PBEsol gives a neutral vacancy on the aluminum sublattice (VAl) in Al2 Mg3 N4 [C2/c] (36 atoms/cell) a total magnetic moment per cell of 2.924 μB and a maximum atom-resolved spin moment of 0.284 μB. PET-OMat-S (machine-learned potential) predicts that PdPt3 [Pm-3m] has a vt (polycrystal) of 1.500 km/s and a Debye temperature from elastic constants of 203.1 K. LDA predicts that an ultrathin sheet of Bi2 Mn1 S2 Te2 [R3m] (1 layer thick) has an enthalpy of formation of -0.21 eV per atom. PW91 gives the (11-20) surface of In3P2As [P3m1] (10.5 Å film) a CBM depth below vacuum of 4.12 eV. PBEsol predicts that a neutral vacancy on the sulfur sublattice (VS) in Pb6 S1 Se3 Te2 [P3m1] (48-atom supercell, elemental reference states) (remark: doubtful) has a defect formation enthalpy ΔHf of 2.05 eV. rev-vdW-DF2 predicts that a neutral vacancy on the zirconium sublattice (VZr) in D023 zirconium trialuminide (40 atoms/cell) has a density of states N(E) averaged over approximately EF ± 0.4 eV of 0.290 states/eV per atom. PBEsol predicts that In2 N4 Sc1 Y1 [Cm] has a calculated band gap of 1.22 eV. HSE06@PBE predicts that the (001) surface of Mg2ZnO3 [Immm] (13.6 Å film) has a valence band maximum below the vacuum level of 5.79 eV.